compound & space group & case & functional & remark & result \\
\hline
Ta5Cd2C3 & R-3m, rhombohedral & - & PET-OMAD-S (machine-learned potential) & without LO-TO splitting & highest phonon wavenumber at q = 0 (without LO–TO splitting) 723 cm⁻¹ \\
Ga4Al3P6As & R3m, rhombohedral & - & DFT-PBEsol & - & effective mass of electrons 0.36 mₑ \\
Ti5Ge2Si3 & P2/m, monoclinic & at 1.5 gigapascals & DFT (LDA) & doubtful & density of states within about 0.2 eV of the Fermi energy 0.570 states/eV per atom \\
HfTiRh6 & P4/mmm & -2.4% biaxial strain in the (001) plane & DFT-r2SCAN & - & cell length a 5.353 angstrom; unit cell dimension c 3.951 angstrom; volumetric mass density 12.38 g/cm^3; mean NN distance 2.651 angstrom; d_min(Hf–first shell) 2.676 angstrom; longest Hf–X distance (X = first-shell neighbor) 2.760 angstrom \\